Calculated properties

ScBr$_{3}$* → ScBr$_{2}$* + Br* on Sc-precovered Al/Sc-terminated Al$_{3}$Sc(111) (10.3 Sc/nm²), slab area 1.16 × 10⁻¹⁴ cm² per cell | rev-vdW-DF2 (remark: this method missed its lab check on clean surfaces' barriers; an adsorbed state may be short-lived; it may split as it lands) | E$_{TS}$ − E$_{IS}$, with the adsorbed reactant as initial state 0.29 eV
Mg solute at the Σ5(210)[001] STGB in bcc W, 1 solute atom per 0.90 nm² | RPBE (remark: only its sign in r2SCAN was checked against measurements) | Rice-Wang strengthening energy per solute atom (positive = strengthening, negative = embrittling), solute in its most stable site on either fracture surface -1.92 eV